Simulation summary

## Heusler Co2MnGa (space group Fm-3m), uniaxially strained by -1.6% along [110]
r²SCAN results
magnetization M: 1.07 μB per atom
expt.: unstrained Co2MnGa (L21, Fm-3m): saturation moment per atom = 1.01 μB (spontaneous magnetisation at 4.2 or 5 K)

## Sc4ZrFe5 (space group P4/mmm), at 6 GPa
PBEsol results
DOS within ~0.2 eV of E_F: 1.195 states/eV per atom
Hill-averaged shear modulus G_H: 59.62 GPa
VRH-averaged elastic modulus E: 158.1 GPa
single-crystal elastic constant C11: 254.8 GPa
single-crystal elastic constant C12: 100.6 GPa
single-crystal elastic constant C13: 99.78 GPa

## CdAl2SnO6 (space group P-3m1)
rev-vdW-DF2 results
min. optical phonon freq. at Γ (imag. as negative): 53.27 cm⁻¹

## Co2Al3 (space group I4/mmm), at 3 GPa
PBEsol results
ΔV/V_0: -1.805 %

## Ti4ZrSiN2 (space group P-6m2)
r²SCAN results
cell volume per atom: 13.6 Å^3/atom

## ZrS2 (space group R-3m)
r²SCAN+D3(BJ) results
Hill-averaged shear modulus G_H: 19.93 GPa
VRH-averaged elastic modulus E: 50.78 GPa
single-crystal elastic constant C11: 140.3 GPa
single-crystal elastic constant C12: 28.65 GPa
single-crystal elastic constant C13: 10.35 GPa

## vacancy-ordered double perovskite Rb2SeBr6 (space group Fm-3m), 2 GPa
HSE06 results
computed lowest direct band-gap energy E_dir: 2.716 eV
m_h* (harmonic average over directions): 1.360 m_e

## NaLiMgZrSe4 (space group P2/m), uniaxially strained by -0.5% along [100]
r²SCAN results
cell volume per atom: 21.8 Å^3/atom

## CH7P7O4 (space group Pc)
PET-OMat-S+D3(BJ) (machine-learned potential) results
cell volume per atom: 14.1 Å^3/atom

## CuO2F (space group C2221)
HLE17 results
DOS within ~0.2 eV of E_F: 0.165 states/eV per atom

## Ti4NbMo3Fe4 (space group P2/m)
r²SCAN results
length of lattice vector a: 5.137 angstrom
lattice parameter b: 5.143 angstrom
unit-cell edge length c: 6.628 angstrom
theoretical density: 7.544 g/cc
average nearest-neighbour interatomic distance: 2.547 angstrom
lattice parameter β (conventional cell): 90.08 degrees

## ZrPdAg (space group I4mm)
HSE06 results
DOS within ~0.2 eV of E_F: 0.314 states/eV per atom
avg. Fermi velocity v_F: 6.349 10⁵ m/s